Simulation summary

Compound  Functional  W-H distance (new bond in the first product) [Å]  W-H Mayer bond order (new bond in the first product)  Hirshfeld charge on the W in the first product [e]  Si-Cl distance (new bond in the second product) [Å]  Si-Cl Mayer bond order (new bond in the second product)  Hirshfeld charge on the Si in the second product [e]
the gas-phase ligand exchange WH2(O)Cl2 + SiH4 → WH3(O)Cl + SiH3Cl  ωB97X-D3(BJ)  1.69  0.95  0.56  2.05  1.13  0.34